[RPBE on rescaled r2SCAN geometries] OsAl (Pm-3m), free-standing 3.03 nm thick (111) film, 35 atomic layers, both faces Al-terminated (remark: not checked against measurements): excess energy with respect to bulk at 0 K with metallic aluminum as the reference for surplus atoms = 0.107 eV per atom, 0 K surface excess energy per nominal area with a metallic Al reservoir for off-stoichiometric atoms = 1.88 J/m^2